First-principles data

* bare tetragonal SrTiO3(001), TiO2-ended, ordered monolayer of the amine C12H27N (R-NH2 → RNH2*, R = dodecyl): r2SCAN+rVV10 on rev-vdW-DF2 geometries (remark: not checked against measurements; a small difference, which magnifies errors) reaction energy per additional molecule as coverage goes from 3.30 to 4.95 nm⁻² (negative if favourable) -1.8 eV
* adsorbate-free monoclinic HfO2(001) surface, ordered monolayer of the phosphonic acid C11H26NO3P (R-PO(OH)2 → RPO3H* + H*, R = 11-aminoundecyl, H* on a surface anion): rev-vdW-DF2 (remark: not checked against measurements; the surface may rebuild to a lower form; a small difference, which magnifies errors; at one density or more, protons moved, so the layer isn't quite the equation's product; at one density or more, includes a rearrangement of the surface) reaction energy per additional molecule as coverage goes from 2.53 to 3.79 nm⁻² (negative if favourable) -3.9 eV